the reaction cyclo[C(CH2CH2)CHCHCHCH]* + O* → cyclo[C(CH2CH)CHCHCHCH]* + OH* on Ir(100) by rev-vdW-DF2 (remark: not checked against measurements) -> ΔE$_r$ (each adsorbed species calculated separately) -0.52 eV
sinoite (Si$_2$N$_2$O), $\mathrm{B_{Si}}$–$\mathrm{N_{O}}$ complex, in its lowest form at each charge by r²SCAN (remark: not checked against measurements) -> (0/-1) defect level above the top of the valence band 1.27 eV, d(E$_T$ − E$_V$)/dp, 0/-1 level 19 meV/GPa, shift per unit pressure of the (0/-1) trap depth measured from the conduction band edge, E$_C$ − E$_T$ 48 meV/GPa
elementary step CH$_3$C(CH)C(CH)CH$_3$* → CH$_3$C(C)C(CH)CH$_3$* + H* at the Al/Ru-terminated (110) surface of RuAl by optB88-vdW//rev-vdW-DF2 (remark: not checked against measurements) -> ΔE$_r$ (each adsorbed species calculated separately) -0.40 eV
hafnon (HfSiO$_4$), $\mathrm{Sb_{Hf}}$, net spin 1 μB at charge -4 and 0 μB at charge -5 by DD-r²SCAN (remark: one charge is never the lowest (negative U); it has rearranged away from the named sites; an unsure charge correction; such values missed their lab check) -> 0 K emission peak width (FWHM) for capture of a VBM hole by the -5 charge state 0.56 eV
fluorite CaF$_2$, $\mathrm{O_{F}}$, net spin 1 μB at charge 0 and 0 μB at charge -1 by r²SCAN (remark: such energies were too low in their lab check) -> vertical emission energy for recombination of a conduction band electron with the defect in charge state 0 2.99 eV, vertical photoionization energy for electron emission from charge state -1 6.80 eV, vertical PL energy, valence band hole captured by the defect at q = -1 1.23 eV, vertical absorption energy for exciting a valence band electron to the defect at charge 0 5.04 eV
a Si vacancy near the interface of Al2O3 on 4H-SiC(0001), 5.9 Å into the 4H-SiC from interface 1, the Si face, (0001), of 4H-SiC against Al2O3, at a site bonded to 4 C by HSE06 (remark: one site in one model; shallow levels aren't counted; the defect moves or rebonds away from this site) -> stable charge state in the p-type limit (E$_F$ at the top of the 4H-SiC valence band) 2 e, equilibrium defect charge with E$_F$ aligned to the bottom of the conduction band of 4H-SiC -3 e
SiClCH3 adsorbed on Co/Si-terminated CoSi2(110) by r²SCAN+rVV10//rev-vdW-DF2 (remark: the same calculation in rev-vdW-DF2 missed its lab check) -> formation energy ΔE$_f$ with respect to gaseous CH$_4$, SiH$_4$, HCl and H$_2$ -1.53 eV
rock salt AlN with Li on 4.17% of the cation sites and P on 4.17% of the cation sites, stress-free, one quasi-random Al44Li2P2N48 cell by HSE06 on r²SCAN+rVV10 geometries (remark: this method missed its lab check) -> computed band gap (counting any defect levels) 3.9 eV
monoclinic HfO$_2$ (P2$_1$/c), $\mathrm{Sc_{Hf}}$–$\mathrm{Va_{O}}$ complex, charge -1, on the O site with 4 Hf at 2.14 to 2.25 Å, atom: Sc with 6 O at 2.06 to 2.31 Å, part of the defect by PBEsol ΔSCF on r²SCAN geometries (remark: such values missed their lab check, which had only other elements) -> Sc 2p core-level shift with respect to Sc_Hf in the -1 charge state -0.72 eV
adsorbate-free Mo(110), band of the antisymmetric C-H stretch of CH3 bonded to three Mo (one mode per cell) at the reacting site after the step AlMe2(OiPr) → AlMe(OiPr)* + Me*, 1.1 nm² cell by r²SCAN+rVV10 (remark: the product may have lower forms) -> average length of the stretching bonds 1.122 Å, longitudinal Cartesian force constant between the bonded atoms 23.4 eV/Å²
aqueous-phase Si–O bond scission in the SiO$_2$ model cluster Si(OSiH$_3$)$_3$-OH by H2O with the assistance of ethylenediamine (EDA), 3 further explicit waters, etchant at 1 mol/L, associative path by LC-ωPBE-D3(BJ)/SMD//B3LYP-D4 (remark: this method missed its lab check) -> relative Gibbs free energy of transition state 4 at 25 °C (Si–O bond cleavage and H transfer, separated reactants = 0) 49.7 kJ/mol, product-complex free energy at 25 °C, referenced to the free reactants 1.1 kJ/mol
ordered Ga$_{0.25}$Al$_{0.75}$P (P$\bar{4}$3m), $\mathrm{B_{P}}$, an ordered alloy by r²SCAN -> nearest-neighbour B–Ga distance, charge state +1 2.27 Å, boron displacement from the lattice site in the +1 charge state 0.05 Å, nearest-neighbour B–Ga distance, charge state 0 2.13 Å, boron displacement from the lattice site in the 0 charge state 0.07 Å, nearest-neighbour B–Ga distance, charge state -1 2.08 Å, boron displacement from the lattice site in the -1 charge state 0.08 Å
Cr-doped Σ3 (112)[1$\bar{1}$0] symmetric tilt grain boundary of fcc Cu, one solute atom per 0.63 nm² by GGA-PBEsol (remark: the same calculation in r2SCAN missed its lab check) -> segregation energy at the most stable site, relative to a substitutional site in bulk Cu (negative = favorable segregation) -0.09 eV
pristine SrO-terminated (001) facet of SrTiO$_3$ in its tetragonal phase, etch step CF4(g) → CF3 (on 1 O and 1 Sr) + F (on 4 Sr and 1 Ti), with the surface's Ti-O, Sr-O and Sr-O parted (CF4 breaking its C-F bond), 1.21 nm² cell by transition-state theory on RPBE//r²SCAN+rVV10 (remark: not checked against measurements) -> base-10 logarithm of the forward rate per unoccupied site in s⁻¹, from the gas at 1 Torr, 25 °C -29.4, base-10 logarithm of the forward rate per unoccupied site in s⁻¹, from the gas at 1 Torr, 250 °C -15.8, base-10 logarithm of the forward rate per unoccupied site in s⁻¹, from the gas at 1 Torr, 600 °C -8.2
zinc-blende InP (F-43m), Mg on In's site next to P on In's site, charge 0, C1 symmetry by r²SCAN (remark: further local modes may be missing) -> average distance between the defect P atom and 3 neighboring P atoms (64-site supercell, single k-point) 2.329 Å, average Mg–P bond length (3 bonds of the defect Mg, 64-site supercell, single k-point) 2.521 Å, total magnetic moment (spin contribution) 1 μ_B
GaAs (110) surface, bare before adsorption, with 8.9 × 10¹⁴ H atoms/cm² adsorbed, removal of one surface atom as GaH3(g), 1.35 nm² cell by r²SCAN+rVV10 (remark: not checked against measurements; an upper bound) -> E$_{rem}$, lowest value among the sites found, any ligands sourced from the surface 5.06 eV